Calculated properties

N-Nb2O5 (C2/m)
functional: DFT-r2SCAN
avg. Bader charge (Nb): 2.88 e
avg. Bader charge (O): -1.15 e

CaNaO₄V (Cmcm, #63)
functional: DFT-r2SCAN
avg. Bader charge (Na): 0.89 e
avg. Bader charge (Ca): 1.63 e
avg. Bader charge (V): 2.21 e
avg. Bader charge (O): -1.18 e

C₂O₆RbSc (C2/c, #15)
functional: DFT-r2SCAN
avg. Bader charge (Rb): 0.89 e
avg. Bader charge (Sc): 2.22 e
avg. Bader charge (C): 2.39 e
avg. Bader charge (O): -1.32 e

Al₃Na₄O₂₄P₆Ta (P1, #1)
functional: DFT-r2SCAN
avg. Bader charge (Na): 0.90 e
avg. Bader charge (Al): 2.63 e
avg. Bader charge (Ta): 3.15 e
avg. Bader charge (P): 3.91 e
avg. Bader charge (O): -1.59 e

KPaPtSe₃ (Cmcm, #63)
functional: r2SCAN+rVV10
avg. Bader charge (K): 0.81 e
avg. Bader charge (Pt): -0.47 e
avg. Bader charge (Pa): 2.07 e
avg. Bader charge (Se): -0.81 e

BiMnO₆Sb (P3̄1c, #163)
functional: r2SCAN+U
avg. Bader charge (Bi): 2.13 e
avg. Bader charge (Mn): 2.02 e
avg. Bader charge (Sb): 3.05 e
avg. Bader charge (O): -1.20 e

CsLuO₈Se₂ (P3̄, #147)
functional: DFT-r2SCAN
avg. Bader charge (Cs): 0.92 e
avg. Bader charge (Lu): 2.33 e
avg. Bader charge (Se): 3.03 e
avg. Bader charge (O): -1.16 e

RuCuSb6 (C2/m)
functional: r2SCAN+rVV10
avg. Bader charge (Ru): -0.50 e
avg. Bader charge (Cu): -0.11 e
avg. Bader charge (Sb): 0.10 e